Computed values

| compound | case | functional | remark | result |
|---|---|---|---|---|
| fluorinated monoclinic HfO2(-111), with 18.3 F per nm² | F atom (bonded to C, and to Hf of the surface) of intact adsorbed hexafluorobutadiene, coverage 0.76 per nm² | r²SCAN+rVV10 | the surface is metastable, as it has a lower form | F-C bond distance 1.39 Å; F–Hf bond length to the surface 2.71 Å; height along the surface normal, measured from the adsorbate-free slab's topmost heavy atom 0.4 Å |
| freestanding rutile-type TiO2 (P42/mnm) nanosheet with (100) faces and a thickness of 6 cation layers | 2×2 slab model with a 54 Å² cross section, 5 HF added to each of its two faces | r²SCAN+rVV10 | not checked against measurements | γ_surf (mean of both faces, relative to the crystal and free HF at 0 K) -0.87 J/m2; energy of adsorption on the initially bare film, per HF (negative when energetically favoured) -1.375 eV |
| amorphous Ga-Zn-O with Ga:Zn = 5:1 | O atom (bonded to 2 Ga and 1 Zn; 2.77 Å from the defect) at interstitial H (charge +1; as a hydroxyl; nearest metals Ga at 2.5 Å, Ga at 2.6 Å, Ga at 2.6 Å, Ga at 2.7 Å and Ga at 3.3 Å) | r²SCAN | such values missed their lab check; a learned potential made the glass; includes a lasting rearrangement of the glass | C_Q(¹⁷O) -3.52 MHz; asymmetry parameter of the nuclear quadrupole interaction 0.62 |
| P42/nmc-phase ZrO2 with 3.12% Y and 3.12% Gd cation substitution, compensated by vacancies on 1.56% of the O sites | 0 GPa, Zr30YGdO63 quasirandom supercell, single configuration | HSE06 on r²SCAN+rVV10 geometries | not checked against measurements; 4f levels left out | offset of the highest occupied level from that of the polar Pca2_1 phase, aligned at the anions -0.13 eV; conduction band minimum relative to that of the polar Pca21 phase (aligned at the anions) 0.71 eV |